Computed values

* Cl at the Mo(110)/α-quartz SiO₂(0001) coincidence interface with O-terminated SiO₂, 1 solute per 1.19 nm², 17:6 surface unit cell match, twist angle 4.7°, SiO₂ strain -0.9% and -4.3%: r2SCAN meta-GGA (remark: not checked against measurements; an idealized interface, with no sites tried inside the SiO2; the partner has distorted) segregation energy at the most stable site, relative to a substitutional site in bulk Mo (negative = favorable segregation) -4.47 eV
* clean Si(111)-2×2 with adatoms, band of the Si-Si stretch of SiH2 bonded to two Si (mixed with the Si-Si stretch of SiH3 bonded to Si; motion of the slab's own bonds; one mode per cell) at the reacting site after the step Si2H6(g) → Si2H5* + H* (at an adatom and the nearest rest atom (bare Si and bare Si)), 1.5 nm² supercell: DFT (PBEsol) (remark: the product may have lower forms) harmonic vibrational frequency 457 cm-1
* gas-phase reaction Pt(CH3)3Cp → Pt(cyclo[CCHCHCHCH])(CH3)2 + CH4: PBE0-D3(BJ) (remark: not checked against measurements) enthalpy change for the reaction at 298 K 168.2 kJ mol⁻¹, entropy change of the reaction at 298 K and 1 bar 143 J/(mol K)
* a regular O atom near the interface of amorphous SiO2 on β-Ga2O3(-201), 5.8 Å into the amorphous SiO2 from interface 2, total charge +1, reaction: among the atoms of O-H, a step that breaks O-H and forms O-H: HISS (remark: one path at one site in one model; a more direct path may be much lower; not checked against measurements) forward reaction barrier 1.71 eV, energy of the transition state relative to the final state 1.41 eV
* gaseous CHBr3, name: tribromomethane: r2SCAN-D4//ωB97X-D3(BJ) (remark: not checked against measurements) adiabatic ionization energy (rearranged cation) 9.89 eV, EA (adiabatic) 1.35 eV, VDE of the anion 2.69 eV
* the reaction BBB* → B2* + B* on Rh(111): rev-vdW-DF2 (remark: not checked against measurements) energy change of the surface reaction, each species adsorbed on its own 0.07 eV
* pristine Mo(110), Si atom (bonded to 3 H and N, and to 3 Mo of the surface) of intact adsorbed SiH3(NiPr2), adsorbed at a surface density of 0.89 × 10¹⁴ per cm²: RPBE ΔSCF on r2SCAN+rVV10 geometries (remark: not checked against measurements; at best metastable, as a reacted form is lower) ΔEB(Si 2p3/2) relative to Si bound to 3 H and N in gaseous SiH₃(NiPr₂), after adding the work function Φ of the adsorbate-free surface -1.51 eV
* reaction Ru(EtCp)(dmpd)* → Ru(CH3C(CH)CHC(CH2)CH3)(EtCp)* + H* on Ru(0001) precovered with 1.3 dmpd per nm², 1.59 nm² cell, dmpd: 2,4-dimethylpentadienyl: harmonic transition-state theory on RPBE//rev-vdW-DF2 (remark: any barrier to entering the layer is left out; may be too fast, as any rise to the separated fragments isn't counted) log10 of the unblocked reaction probability per gas-surface encounter at 300 °C (no blocking by the layer) -27.3
* 3C-SiC (F4̄3m, #216), F dopant on a C site (F_C), [defect] = 1×10²⁰ cm⁻³, q = +3, ignoring scattering from mobile carriers: HSE06 (partly with r2SCAN force constants) + T-matrix and Boltzmann transport (remark: the same calculation in r2SCAN missed its lab check on dopants that give free carriers; rough, as a distortion around the defect is nearly unstable) mean rate of pure mass-difference scattering of phonons by defects at 2 THz 0.0041 ns⁻¹, mean rate of pure mass-difference scattering of phonons by defects at 3 THz 0.022 ns⁻¹, mean rate of pure mass-difference scattering of phonons by defects at 4 THz 0.075 ns⁻¹, mean rate of pure mass-difference scattering of phonons by defects at 6 THz 0.48 ns⁻¹, mean rate of pure mass-difference scattering of phonons by defects at 8 THz 2.4 ns⁻¹, mean rate of pure mass-difference scattering of phonons by defects at 12 THz 2.7 ns⁻¹
* rupture of the Si–O bond of the HSQ model compound SiH(OH)₂–OSiH₃ by the F⁻ anion in aqueous media, 1 M etchant, 3 more waters treated explicitly, associative channel: r2SCAN-D4/SMD//B3LYP-D4 (remark: this method missed its lab check) Gibbs free energy barrier at 25 °C (largest rise from the reactants or any preceding minimum) 42.1 kJ mol⁻¹, log₁₀(k_TST/s⁻¹) per bond (25 °C, [etchant] = 1 M) 5.4
* AlHMe2 adsorbed on fluorinated monoclinic HfO2(-111), with 18.3 F per nm², coverage 0.76 per nm², reacted: split into AlCH3 (on F) and CH4 (unbound), 1 Al-H and 1 Al-C bonds opened and 1 C-H bond formed: RPBE-D3//r2SCAN+rVV10 (remark: not checked against measurements; counts from the monomer, though the vapour can be largely dimers; the surface is metastable, as it has a lower form; other products may be lower) reactive chemisorption energy, gas-phase reference (negative = exothermic) -1.69 eV
* adatom of scandium on the Sc–Si-terminated (010) facet of ScSi in the CrB structure, most stable bulk-truncated termination: PBEsol + transition-state theory with r2SCAN vibrations (remark: the same calculation in r2SCAN missed its lab check on pure metals' adatoms; uses lower magnetic states in which it wasn't relaxed) log10 of the surface-defect hopping diffusivity in cm²/s at 300 °C, parallel to [001] -4.7, log10 of the mass-transfer surface diffusivity δs·Ds in cm^3/s along [001] at 100 °C, stoichiometric composition -51.5, log10 of the mass-transfer surface diffusivity δs·Ds in cm^3/s along [001] at 300 °C, stoichiometric composition -36.7, log10 of the mass-transfer surface diffusivity δs·Ds in cm^3/s along [001] at 400 °C, stoichiometric composition -32.6
* indium zinc oxide (amorphous, 5 In per 1 Zn), O atom (bonded to 3 In and 1 Zn; 3.86 Å from the defect) at an O vacancy holding one H (charge +1; as H on metal; the missing O was bonded to 4 In and 1 Zn; nearest metals Zn at 1.9 Å, In at 2.4 Å, In at 2.6 Å, In at 2.8 Å and In at 2.8 Å): r2SCAN meta-GGA (remark: not checked against measurements; a learned potential made the glass; without the cell's charged background, about 0.2 eV higher per unit of positive charge; with the core hole its sign may differ) initial-state ΔBE(O 1s) vs. the O mean in the defect-free film 0.48 eV, initial-state O 1s core-level shift (CLS) from the same atom's binding energy in the pristine structure 0.15 eV
* InGaZnO4 (P2/m), interstitial F next to interstitial F, Ga and Zn ordered in rows, charge -1, spin 1/2, about Cs symmetry, nucleus: In with 6 O at 2.15 to 2.24 Å, 4.58 Å from the atom with the most spin, mean of 2 alike: HSE06 hybrid DFT (remark: this charge is never the stable one; the isotropic part lacks core polarization) A_iso(¹¹⁵In) -11.5 MHz, ¹¹⁵In dipolar hyperfine coupling T (A∥ = A_iso + 2T) 1.76 MHz
* amorphous Ga-Zn oxide (Ga:Zn = 2:1), Ga atom (bonded to 4 O at 1.80 to 1.89 Å) (the lower in coupling of 2 such), defect-free, quenched sample 2: HSE06 on r2SCAN geometries (remark: such values missed their lab check; a learned potential made the glass) ⁷¹Ga QCC (C_Q) -24.3 MHz
* monoclinic HfO2(001) between TaN(001) electrodes, model's 4 Hf atoms bonded to five O and one N in the monoclinic HfO2(001) in a stack: PBEsol on r2SCAN geometries (remark: atoms' shifts narrowly missed their lab check; one small model of the interface; the stack has a lower, rebuilt form; the shift's zero is unsure by a few tenths of an eV; the frozen core made Hf's shifts 21% too large in test molecules) mean Hf 4f binding energy shift in the initial-state approximation with respect to the average line position in monoclinic HfO₂(001) at 3 to 5.5 Å from the metal -0.21 eV, minimum initial-state Hf 4f core-level shift relative to the mean line position 3 to 5.5 Å from the metal in monoclinic HfO₂(001) -0.41 eV, Hf 4f initial-state CLS, maximum (ref. mean line in m-HfO₂(001), 3–5.5 Å from metal) 0.08 eV
* amorphous Al₂O₃ with 7.2 OH/nm², reaction [C6H6N]* + HfCl4 → Cl* + [C6H6N]HfCl3 at a full inhibitor layer of aniline (bound by aniline + OH* → C6H6N* + H2O; 4.5 per nm²), 1.11 nm² supercell, gas pressure 10 Pa: transition-state theory on rev-vdW-DF2//r2SCAN+rVV10 (remark: not checked against measurements; from a constrained structure, not a true saddle; one patch of a glass that a learned potential made; the constraint may raise the top; the slab has a lower form; the true top may be higher; with estimated vibrations) Arrhenius activation energy for reaction from the adsorbed state (250 °C) 2.34 eV, lg(k/s⁻¹) for the reaction starting from the adsorbed state, 250 °C -10.0, log10 of the reactive sticking probability at 250 °C -24.7
* tetragonal (P42/nmc) Hf0.5Zr0.5O2 with Gd on 6.25% of the cation sites and compensating vacancies on 1.56% of the O sites, clamped to the polar phase's (001) plane at +3% biaxial strain, in its own lowest orientation, one quasi-random Hf15Zr15Gd2O63 cell: DFT-LDA (remark: the same calculation in r2SCAN+rVV10 missed its lab check; the tetragonal cell is distorted, and is tetragonal only on average) orientationally averaged static dielectric constant, clamped cell 34.7, out-of-plane static permittivity at fixed strain, fourfold axis in plane 26.8, smallest principal value of εr^S (static) 24.0, intermediate principal low-frequency dielectric constant at constant strain, ionic plus electronic 28.3, greatest principal value of the static relative permittivity tensor at zero strain change 51.7
* the gas-phase ion-pair formation e⁻ + AlMe2(OH2) → AlMe(OH2)⁺ + CH3⁻ + e⁻: B2GP-PLYP-D3(BJ)//ωB97X-D3(BJ) (remark: not checked against measurements) 0 K thermochemical threshold energy 8.56 eV
* pristine Cu(111), I atom (bonded to 3 Cu of the surface; one of 4 alike) of reacted SnI4 (split into I2Sn (on Cu) and 2 × I (on Cu)), adsorbed at a surface density of 1.14 × 10¹⁴ per cm²: RPBE ΔSCF on r2SCAN+rVV10 geometries (remark: not checked against measurements; other products may be lower) ΔBE(I 3d5/2) vs. I bonded to Sn in SnI₄(g) (adsorbate-free surface work function Φ added) -2.16 eV
* bilayer 3R-WSe₂ with stacking sequence AbA-BcB from bottom to top, biaxial strain ε = -2%, site order: bottom to top, uppercase = anion: rev-vdW-DF2 with spin-orbit coupling (remark: not checked against measurements) splitting between the two highest valence bands at K 53 meV, average electrostatic potential at the top-layer atoms relative to the bottom-layer atoms -42.2 mV
* MgO, Gd dopant on a Mg site (Gd_Mg): DD-RSH-CAM (remark: this method missed its lab check on levels) PL band width W(300 K) for hole capture by the 0 state 0.78 eV
* bare TiN(100), butanethiol adsorbed, 1.16 nm² cell, gas at 10 Pa: transition-state theory on rev-vdW-DF2//r2SCAN+rVV10 (remark: not checked against measurements) log₁₀ of the equilibrium fractional surface coverage of the undissociated molecule at 250 °C, reactions excluded -5.2
* Ta2C (P-3m1), Co migration by the vacancy mechanism, on Ta's site, paired with a vacancy of Ta: r2SCAN meta-GGA (remark: not checked against measurements; activation energies built on it missed their lab check) activation energy for migration within the (001) plane 3.02 eV, upper-bound activation energy for migration in three dimensions 4.67 eV, energy of the highest solute–vacancy exchange transition state above the lowest-energy solute–vacancy pair 1.79 eV